| crystal | space group | system | theory | result |
|---|---|---|---|---|
| MgO | - | Ga substituting for Mg, 12.5% Ga | r²SCAN | a 4.254 Å; doped-site bond distance d_avg, averaged over the 6 nearest neighbours 2.181 Å; atomic volume change ΔΩ/Ω0 4.293 % |
| Mg4Pd3In | No. 123 | - | r²SCAN | a 4.466 Å; unit cell dimension c 6.857 Å |